hexagonal CsI<sub>3</sub>Ni(10-10) surface (space group No. 194), film thickness 20.5 Å / MS-PBEl (remark: not the ground state) / net moment: 0.4 μB per atom
tetragonal ClPrTe (space group No. 129) / mBEEF / net moment: 0.7 μB per atom
FePd5 (space group Cmmm) / GGA-PBEsol / net moment: 0.8 μB per atom
tetragonal plutonium oxybromide(100) surface (space group No. 129), film thickness 6.1 Å / optPBE-vdW / net moment: 1.7 μB per atom
monoclinic NiPt<sub>2</sub>Ru<sub>3</sub>(010) surface (space group No. 8), film thickness 5.4 Å / GGA-PBEsol (remark: doubtful) / net moment: 0.0 μB per atom
CsCl-type AuTm (space group No. 221) / GGA-PBEsol / net moment: 0.7 μB per atom
tetragonal Co<sub>4</sub>Pt(110) surface (space group No. 87), film thickness 4.0 Å / r²SCAN / net moment: 1.7 μB per atom
monoclinic Co<sub>2</sub>MnSe<sub>6</sub> (space group No. 12), isolated sheet, 1L nanosheet / LDA / net moment: 0.3 μB per atom